Simulation summary

| compound | space group | case | theory | volume change (at 1% tensile strain) [%] | volume change (at 2.5% tensile strain) [%] | volume change (at 5% tensile strain) [%] | volume change (at 7.5% tensile strain) [%] | volume change (at 10% tensile strain) [%] | volume change (at 12.5% tensile strain) [%] |
|---|---|---|---|---|---|---|---|---|---|
| germanium (Ge) | Fd-3m, #227 | ordered substitutional alloy with C occupying 1/16 of the Ge sites, neutral Ge15C cell of symmetry F-43m, in tension along [111], other stresses relaxed | r2SCAN | 0.6 | 1.7 | 3.6 | 5.4 | 7.4 | 9.3 |